Lanthanum-site gadolinium (GdLa) in monoclinic LaCO (C2/m) (sublattice concentration 1/8) was studied in DFT (r2SCAN), where its net μ_spin per cell equals 7 Bohr magnetons and its largest atomic spin magnetic moment equals 6.928 Bohr magnetons. Antimony-site beryllium (BeSb) in rhombohedral antimony tritelluride (R-3m) (sublattice concentration 1/14) was studied in PBEsol+D3(BJ) (remark: doubtful: it includes the strain energy of another functional's geometry), where its ΔE_sub equals 0.8 eV. Within DFT (r2SCAN), a tetragonal InGaAsSb(110) slab (P4mm) (t_film = 8.1 Å) is found to have an average nearest-neighbor distance of 2.591 angstrom, a separation of the film's two opposite outermost atomic planes of 5.682 angstrom and a minimum interatomic distance of 2.502 angstrom. Within hybrid DFT (HSE06), an orthorhombic TlCuZrSe3(110) slab (Cmcm) (t_film = 11.0 Å) is found to have an E_vac − E_VBM of 5.5 eV.